Calculated properties

[B2GP-PLYP-D3(BJ)//ωB97X-D3(BJ)] gas-phase ion-pair formation e⁻ + GeMe2Cl → GeMe2⁺ + Cl⁻ + e⁻ (remark: not checked against measurements): thermochemical threshold Eth(0 K) = 7.45 eV
[B2GP-PLYP-D3(BJ)//ωB97X-D3(BJ)] gas-phase dissociative electron attachment e⁻ + IrCp(CO)2 → Ir(CO)2 + Cp⁻ (remark: not checked against measurements): thermochemical threshold Eth(0 K) = 2.55 eV
[PBE0-D3(BJ)//ωB97X-D3(BJ)] gas-phase dissociative electron attachment e⁻ + CH2tBu → tBu⁻ + CH2, parent molecule: neopentyl radical (remark: not checked against measurements): thermochemical threshold Eth(0 K) = 4.15 eV
[r2SCAN-D4//ωB97X-D3(BJ)] gas-phase ion-pair formation e⁻ + ZnMe(OMe) → ZnMe⁺ + OCH3⁻ + e⁻ (remark: not checked against measurements): thermochemical threshold Eth(0 K) = 9.57 eV